formula, symmetry, functional, result
RhCdH, P4/mmm, DFT (r2SCAN), crystal density 9.74 g/cm^3; cohesive energy (E_coh) 3.04 eV per atom; DOS at E_F 0.31 per eV per atom
RbSnF3, R3m, PBE0, PBE0 band gap 5.26 eV
Fe2NiPt, I-4m2, DFT-PBE, cell volume per atom 12.8 A^3/atom
TlCdO2Br, P21/m, r2SCANh, calculated direct gap E_g^dir 1.69 eV; crystal density 7.17 g/cm^3
Fe2CoBeSi2, I4/mmm, DFT (r2SCAN), cell volume per atom 9.7 A^3/atom
LiMn6Bi6, P-62m, DFT (r2SCAN), magnetic moment 1.85 μB/atom
BiHgOS, C2/m, r2SCAN+rVV10, magnetic moment 0.00 μB/atom
La3Ir4Si3, Cmcm, DFT-PBE, magnetic moment 0.00 μB/atom